Simulation summary

According to r2SCAN ΔSCF on r2SCAN+rVV10 geometries, a surface Ti atom (bonded to 5 O, and to N of the adsorbate; 1.4 Å below the adsorbate-free surface's top heavy atom) beside intact adsorbed HfCp(NMe2)3 on (001)-oriented anatase TiO2 after surface hydroxylation (4.7 × 10¹⁴ terminal OH groups/cm²) (surface coverage 0.78 nm⁻²) (remark: its lab check passed, but had no case like this; the real surface's full reconstruction is left out; at best metastable, as a reacted form is lower; less sure for a transition metal in a compound) has a Ti 2p3/2 XPS shift due to initial-state effects, measured from the substrate's own peak of -0.22 eV.

According to r2SCAN ΔSCF on r2SCAN+rVV10 geometries, a Ti atom (in C9H21O3Ti; bonded to 3 O, and to O of the surface) of the adsorbed product of the step O-H* + Ti(OiPr)4 → O-Ti(OiPr)3* + iPrOH on (OH + H)/Ge(100)-(2×1) (one pair per dimer, all OH on one side of the row) (surface coverage 0.78 nm⁻²) (remark: not checked against measurements; the product may have lower forms; less sure for a transition metal in a compound) has an initial-state part of the Ti 2p3/2 shift (relative to Ti bonded to 4 O in gaseous Ti(OiPr)4) of 0.65 eV.